Simulation summary

formula	space group	functional	crystal density [g/cm³]	mean nearest-neighbour (NN) spacing [Å]	unit cell dimension a [Å]	lattice constant c [Å]	average distance from the Sc site to its 16 nearest neighbors [Å]	expt.
ScB2C2	P4/mbm	GGA-PBEsol	3.384	1.707	5.262	3.211	2.571	ScB2C2 (Pbam): density = 3.35 g/cm³ (from unit cell)